Simulation summary

When Bi2Sb2SeTe5 [#6] is calculated with HSE06, the computed minimum direct band gap is 0.289 eV.

When the (100) face of Ga2AlP3 [#44] (5.8 Å film) is calculated with PBE (remark: doubtful: it includes the strain energy of another functional's geometry), the specific surface energy is 0.87 J/m^2.

When the (110) face of rock-salt AgCl [#225] (3.8 Å film) is calculated with PET-OMAD-S (machine-learned potential), the specific surface energy is 0.30 J/m^2.

We ran RPBE on a neutral Sn-on-Hf antisite (4-fold site) in Hf2SnSiO8 [#119] (48-atom cell, from the pure elements) (remark: doubtful: it includes the strain energy of another functional's geometry) and found that its formation energy E_f is 6.21 eV.

When the (11-20) surface of CsRbSnF6 [P3m1] (6.2 Å film) is calculated with PBEsol, the E_vac − E_VBM is 7.83 eV.

When a sheet of AlVTe4 [P2/m] (2 layers) is calculated with PBE+D3(BJ), the computed band-gap energy is 0.00 eV.

When ScAlO3 [#161] is calculated with PBE (remark: doubtful: it includes the strain energy of another functional's geometry), the enthalpy of formation is -3.28 eV per atom.

When Ga3PAsSb [#156] is calculated with PBEsol, the B_0 is 65 GPa.